With MACE-MPA-0 (machine-learned potential), we obtain for a neutral Ba vacancy (site 2 of 3) in Ba7Bi3O2 (space group I4/mmm) (24-atom cell, from the pure elements) a defect formation energy of 1.66 eV.
Calculations on a neutral Zr_Mg center (next to 5 Au, 4 Mg and 4 Zr) in Mg3ZrAu2 (space group Pmc21, No. 26) (24-atom supercell) with HSE06 yield a density of states within about 0.4 eV of the Fermi energy of 0.458 states/eV per atom.
With rVV10, we obtain for a freestanding sheet of alpha-arsenic (thickness 1 layer) a directionally averaged hole effective mass (harmonic mean) of 0.140 mₑ.
Calculations on a (010)-oriented Ba3Ag2Sn2 surface (space group C2/m, No. 12) (film thickness 9.9 Å) with HSE06 yield a workfunction of 2.58 eV.